Compound	Symmetry	System	Theory	Longitudinal modulus used as AMSET input [GPa]
BiAs2S4	P1	-	strained cells' stresses (r²SCAN+rVV10)	40
Cd4TeSe3	I-42m	temperature: 300, bands: hse06, carriers: electrons, doping: 19	strained cells' stresses (r²SCAN+rVV10)	70
Sc2GeI2	R-3m	temperature: 900, bands: hse06, carriers: holes, doping: 19	strained cells' stresses (r²SCAN+rVV10)	56
sulvanite-type copper vanadium selenide	-	temperature: 600, carriers: electrons, doping: 19	strained cells' stresses (r²SCAN+rVV10)	75
chalcopyrite copper gallium sulfide	-	-	strained cells' stresses (r²SCAN+rVV10)	142
MgBe2Te3	Cc	-	strained cells' stresses (r²SCAN+rVV10)	88
Ag2CdGeS4	Pmn21	temperature: 600, bands: hse06, carriers: electrons, doping: 19	strained cells' stresses (r²SCAN)	80
chalcopyrite LiGaTe2	I-42d	-	strained cells' stresses (r²SCAN)	49
ordered Cd0.25Zn0.75Se	Pmn21	-	strained cells' stresses (r²SCAN)	94
ordered Mg0.8Cd0.2Se	P3m1	-	strained cells' stresses (r²SCAN+rVV10)	73
CuBeGaSe3	I-42d	temperature: 600, bands: hse06, carriers: electrons, doping: 19	strained cells' stresses (r²SCAN+rVV10)	128
Mg2Sn2As3P	C2	temperature: 900, bands: hse06, carriers: electrons, doping: 19	strained cells' stresses (r²SCAN)	90
MgIn2SnAs4	I-42m	-	strained cells' stresses (r²SCAN+rVV10)	93
AgHgTeCl	Pbam	-	strained cells' stresses (r²SCAN+rVV10)	31
InGaSnO5	P2/m	-	strained cells' stresses (r²SCAN)	243
TiSnO4	Cmmm	-	strained cells' stresses (r²SCAN+U)	366